Compound  System  Theory  Remark  Result
α-cristobalite SiO2(101) slab with single (Q3) silanols at a coverage of 4.9 nm⁻²  surface O atom (bonded to Si; accepting an H bond from N, accepting 2 H bonds from O; level with the adsorbate-free surface's top heavy atom) beside reacted N,N'-diisopropyl-N'',N''-dimethylguanidine (turned into C9H22N3 (with H from the slab, with no bond to the surface)), adsorbed at a surface density of 0.61 × 10¹⁴ per cm²  PBEsol ΔSCF on r2SCAN+rVV10 geometries  its lab check passed, but had no case like this; other products may be lower  O 1s BE (vs. E_vac of the adsorbate-free surface, one-point calibration to experiment) 535.56 eV; O 1s core-level shift with respect to the substrate line -2.38 eV
amorphous Al2O3 MIM capacitor with W(110) electrodes  O atom (bonded to 3 Al at 1.79 to 1.82 Å; 3.5 Å into the amorphous Al2O3 from the electrode's outer plane) in a stack  LAK ΔSCF on r2SCAN geometries  atoms' shifts narrowly missed their lab check; one small model of the interface; the stack has a lower, rebuilt form; the oxide's binding energies are probably too high  O 1s core-level binding energy referenced to E_F and calibrated against one experimental peak 531.38 eV
a-InGaZnO4 functionalized with OH at 6.9 groups/nm²  surface O atom (bonded to Zn and Ga, and to Ta of the adsorbate; 0.2 Å below the adsorbate-free surface's top heavy atom) beside reacted Ta(NMe2)5 (turned into C10H31N5Ta (with H from the slab, on Ga and O)), adsorbed at a surface density of 0.86 × 10¹⁴ per cm²  PBEsol ΔSCF on r2SCAN+rVV10 geometries  its lab check passed, but had no case like this; one small patch, and a learned potential made the glass; the surface is metastable, as it has a lower form; other products may be lower  O 1s BE (vs. E_vac of the adsorbate-free surface, one-point calibration to experiment) 534.98 eV; O 1s core-level shift with respect to the substrate line 0.34 eV
hydroxylated monoclinic HfO2(-111), with 2.3 terminal OH and 2.3 bridging OH per nm²  surface O atom (bonded to 2 H and Hf; donating an H bond to O; 0.1 Å above the adsorbate-free surface's top heavy atom) beside reacted ZrCl4 (split into Cl3Zr (on Hf and O) and Cl (on Hf)), coverage 0.76 per nm²  HSE06 ΔSCF on r2SCAN+rVV10 geometries  its lab check passed, but had no case like this; other products may be lower  O 1s BE (vs. E_vac of the adsorbate-free surface, one-point calibration to experiment) 538.76 eV; O 1s core-level shift with respect to the substrate line 3.57 eV
amorphous Al2O3 with 7.2 OH per nm²  surface O atom (bonded to 3 Al, and to Zn of the adsorbate; 2.7 Å below the adsorbate-free surface's top heavy atom; one of 2 alike) beside reacted ZnEt2 (split into C2H5Zn (on O) and C2H5 (on Al)), coverage 0.45 per nm²  r2SCAN ΔSCF on r2SCAN+rVV10 geometries  its lab check passed, but had no case like this; one small patch, and a learned potential made the glass; the surface is metastable, as it has a lower form; other products may be lower  O 1s BE (vs. E_vac of the adsorbate-free surface, one-point calibration to experiment) 535.94 eV; O 1s core-level shift with respect to the substrate line -0.09 eV; O 1s CLS in the initial-state approximation, relative to the substrate peak 0.02 eV; final-state term of ΔE_B(O 1s) relative to the substrate peak -0.11 eV
clean NiAl(110)  O atom (in CO; bonded to C) of reacted Ni(CO)4 (split into C3NiO3 (on Al and Ni) and CO (on Ni)), adsorbed at a surface density of 1.08 × 10¹⁴ per cm²  RPBE ΔSCF on r2SCAN+rVV10 geometries  its lab check passed, but had no case like this; other products may be lower  O 1s core-level binding energy relative to E_F (calibrated against one experimental peak) 532.33 eV
SiO2/4H-SiC stack with (0001) and (000-1) interfaces (model 2)  mean line of the regular O atoms inside the amorphous SiO2 in a stack  HSE06 ΔSCF  one small model of the interface  binding-energy separation between the O 1s core level and the 4H-SiC VBM (calibrated with one measured line) 530.98 eV
bare Si(100), with buckled dimers (p(2×2))  O atom (bonded to C, and to Si of the surface) of intact adsorbed HCOOH, coverage 0.85 per nm²  PBEsol ΔSCF on r2SCAN+rVV10 geometries  at best metastable, as a reacted form is lower  O 1s BE (vs. E_vac of the adsorbate-free surface, one-point calibration to experiment) 536.04 eV
TiN(001)/m-HfO2(010)/TiN(001) (+3.7 O/nm²)  O atom (bonded to 1 Al at 1.84 Å and 2 Hf at 2.04 to 2.22 Å; bonded to the added Al; 2.0 Å into the monoclinic HfO2(010) from the electrode's outer plane) at Al on Ti's site (in the electrode's outer plane) in a stack  LAK ΔSCF on r2SCAN geometries  atoms' shifts narrowly missed their lab check; one small model of the interface; the oxide's binding energies are probably too high  O 1s core-level binding energy referenced to E_F and calibrated against one experimental peak 530.72 eV
non-crystalline Al2O3 on the (-201) plane of beta-phase Ga2O3  mean line of the regular O atoms inside the amorphous Al2O3 in a stack  PBEsol ΔSCF on HSE06 geometries  one small model of the interface; the glass has partly ordered; includes this model's interface dipole  core-level O 1s binding energy (from the valence band maximum of β-Ga2O3, calibrated to one measured line) 528.99 eV
H/Si0.5Ge0.5(100)-(2×1) with two H per dimer, one on each atom  O atom (in C4H12HfO4; bonded to C and Hf, and to Si of the surface) of reacted Hf(OMe)4 (inserted into a surface Ge-Si bond), adsorbed at a surface density of 0.82 × 10¹⁴ per cm²  r2SCAN ΔSCF on r2SCAN+rVV10 geometries  its lab check passed, but had no case like this; one random arrangement of the alloy; other products may be lower  O 1s BE (vs. E_vac of the adsorbate-free surface, one-point calibration to experiment) 537.68 eV
AlN(10-10), with one OH on each top Al and one H on each top N  O atom (in ClMoO2; bonded to Mo; one of 2 alike) of the adsorbed product of the step O-H* + MoO2Cl2 → O-MoO2Cl* + HCl, coverage 1.08 per nm²  r2SCAN ΔSCF on r2SCAN+rVV10 geometries  its lab check passed, but had no case like this; the surface is metastable, as it has a lower form; the product may have lower forms  O 1s BE (vs. E_vac of the adsorbate-free surface, one-point calibration to experiment) 535.70 eV